Within DD-PBE0 on HSE06 geometries, the tungsten–vacancy complex (W_In–V_Ga) in monoclinic IGZO [P2/m] (Ga and Zn ordered in rows, charge +2, spin 1, on the In site with 6 O at a mean 2.19 Å, about C1 symmetry, nucleus: Ga with 5 O at 1.82 to 2.16 Å, 2.16 Å from the atom with the most spin) (remark: the isotropic part lacks core polarization) is found to have a gallium-69 contact hyperfine constant of -25.6 MHz and an anisotropic part (A∥ − a_iso)/2 of the ⁶⁹Ga hyperfine interaction of -0.33 MHz.
Within PBEsol on HSE06 geometries, a gallium-site vacancy (V_Ga) in gallium nitride (charge -2, spin 1/2, about Cs symmetry, nucleus: Ga with 4 N at 1.92 to 1.95 Å, 1.93 Å from the atom with the most spin) (remark: the isotropic part lacks core polarization) is found to have a gallium-69 contact hyperfine constant of -69.8 MHz and an anisotropic part (A∥ − a_iso)/2 of the ⁶⁹Ga hyperfine interaction of 2.88 MHz.
Within r2SCAN on HSE06 geometries, substitutional nitrogen on the oxygen site (N_O) in β-gallium oxide (charge 0, spin 1/2, on the O site with 3 Ga at a mean 1.87 Å, about Cs symmetry, nucleus: Ga with 3 O at 1.84 to 1.87 Å and 1 N at 1.88 Å, 1.88 Å from the atom with the most spin, mean of 2 alike) (remark: the isotropic part lacks core polarization; in a test radical the isotropic part was over 25% off the all-electron value) is found to have a gallium-69 contact hyperfine constant of -132 MHz and an anisotropic part (A∥ − a_iso)/2 of the ⁶⁹Ga hyperfine interaction of 3.23 MHz.
A native arsenic interstitial (As_i) in gallium arsenide (charge 0, spin 1/2, about Cs symmetry, nucleus: Ga with 4 As at 2.35 to 2.50 Å, 2.35 Å from the atom with the most spin) was studied in PBEsol on HSE06 geometries (remark: the isotropic part lacks core polarization), where its gallium-69 contact hyperfine constant equals -35.0 MHz and its anisotropic part (A∥ − a_iso)/2 of the ⁶⁹Ga hyperfine interaction equals -1.42 MHz.